compound & space group & system & theory & remark & result \\
\hline
amorphous Ta₂O₅ with a surface OH density of 4.7 nm⁻² & - & etch step *Ta + *OH + HF(g) + NH3(g) → *Ta-F + H2O(g) + NH3(g) (HF turning OH into H2O, with NH3 as the proton's relay), at a site with one Ta that starts bonded to O at 1.88, O at 1.89, O at 1.90, O at 1.91 and O at 2.05 Å, 1.27 nm² cell & r2SCAN+rVV10 & one patch of a glass that a learned potential made; the saddle covers only a later part of the step; the surface is metastable, as it has a lower form; charges from the smooth valence density & Bader charge of the reacting Ta atom at the transition state 3.02 e; Bader charge of the reacting O atom at the transition state -1.28 e; Bader charge of the reacting F atom at the transition state -0.69 e; Bader charge of the reacting N atom at the transition state -1.29 e \\
glassy AlF₃ & - & ligand transfer F* + Hacac → acac* + HF, which hands acac to a top Al atom (originally bonded to 5 F), 1.39 nm² supercell & HSE06-D3(BJ)//r2SCAN+rVV10 & not checked against measurements; one site of one small amorphous model & adsorption energy before reaction (negative if bound) -2.09 eV; reaction energy (from the separated reactants to the adsorbed products, before desorption) -1.10 eV; reaction energy (from the separated reactants to the separated products, in the surface's lowest form found) -0.45 eV \\
bare Rh(111) & - & ordered monolayer of the carboxylic acid C7H6O2 (R-COOH → RCOO* + ½ H2, R = phenyl), 3.22 molecules per nm², 1 per cell & rev-vdW-DF2 & not checked against measurements & reaction energy per molecule (from the uncoated surface and the gas, negative if favourable) -1.09 eV; reaction energy per area (from the uncoated surface and the gas, negative if favourable) -3.5 eV/nm²; work function of the uncoated surface 5.46 eV \\
Cl/Si₀.₅Ge₀.₅(100)-(2×1) at a coverage of one Cl on each dimer atom & - & etch step (*Si)GeCl3 + *Ge-Cl → *Si + *Ge + GeCl4(g) (GeCl4 leaving, with a neighbour's Cl; once the site has reacted with 2 Cl2), at the Ge that starts bonded to Cl at 2.18, Cl at 2.18, Cl at 2.19, Cl at 2.78 and Si at 2.53 Å, whose 2.53 Å bond breaks, 1.22 nm² cell & HSE06-D3(BJ)//r2SCAN+rVV10 & r2SCAN+rVV10 missed its lab check on barriers; a higher saddle may lie on the way; includes the strain of a crowded layer; may include the relief of strain in an etched pit; one random arrangement of the alloy; the saddle covers only a later part of the step; the saddle covers only part of the step & reverse barrier (from the adsorbed products) 0.83 eV \\
adsorbate-free AlN(112̄0) & - & reaction Mg(C5H5)2(g) → MgC5H5* + C5H5* (dissociative adsorption; MgC5H5 goes to the N atom and C5H5 to the Al atom) at two top atoms that face each other across a trough (bare Al and bare N), 1.07 nm² supercell & HSE06-D3(BJ)//r2SCAN+rVV10 & not checked against measurements; crowded by its periodic images & adsorption energy before reaction (negative if bound) -2.33 eV \\
alpha-Al₂O₃ & R3̄c, No. 167 & defect pair of a gallium dopant on an aluminum site and a nitrogen dopant on an oxygen site (Ga_Al–N_O), charge +2, spin 1/2, about C1 symmetry, nucleus: O with 3 Al at 1.87 to 2.06 Å and 1 Ga at 2.01 Å, 2.54 Å from the atom with the most spin & r2SCAN on HSE06 geometries & in a test radical the isotropic part was over 25% off the all-electron value & isotropic ¹⁷O hyperfine coupling a -10.0 MHz; axial ¹⁷O hyperfine coupling b (A∥ = a + 2b) -9.17 MHz \\
SiO₂/GaN(11̄00) interface with a nearby nitrogen vacancy & - & 1.7 Å into the GaN from interface 1, site bonded to 4 Ga & TASK & one site in one model; one charge is only metastable; the defect moves or rebonds away from this site; its rebonding leaves an atom further out short of a bond; the same calculation in HSE06 missed its lab check & transition level above valence band of GaN (+2/+1) -0.16 eV \\
WC & P-6m2 & free-standing 1.49 nm diameter [10-10] nanowire, 84 atoms per repeat, as W42C42, 300 K, current along the wire & r²SCAN & not checked against measurements; magnetic here, unlike the bulk, perhaps spuriously; functionals differ widely on its moments; the k-mesh may miscount a channel & ballistic conductance (Fermi level shifted by -0.2 eV) 3.17 G₀; ballistic conductance (Fermi level shifted by -0.1 eV) 2.55 G₀; ballistic conductance (Fermi level shifted by +0.1 eV) 4.13 G₀; ballistic conductance (Fermi level shifted by +0.2 eV) 5.36 G₀ \\